Simulation summary

| formula | symmetry | method | formation enthalpy [eV per atom] |
|---|---|---|---|
| Ta3V3Si2Ge | P-6 | SevenNet-l3i5 (machine-learned potential) | -0.5 |
| ordered InP0.2As0.4Sb0.4 | No. 44 | mBEEF | -0.2 |